First-principles data

* MnFe4Si3 (Amm2), (010) surface: r2SCAN surface energy per unit area 2.07 J m-2
* gold dioxide (Pnma): r2SCAN+rVV10 shear modulus G 29 GPa, Young's modulus E 79 GPa
* Pd1 Te15 Zn15 (Pmn2₁), (010)-oriented surface: the study of adsorption in HSE06+D4 (starting from r2SCAN's structures) energy of adsorption of oxygen from D4-corrected HSE06 1.97 eV, energy of adsorption of sulfur from D4-corrected HSE06 0.24 eV, difference in adsorption energies ΔE_ads(O) − ΔE_ads(S) from D4-corrected HSE06 1.73 eV
* rhombohedral BiAlO₃ (R3c): PBEsol magnetic moment 0.00 μB per atom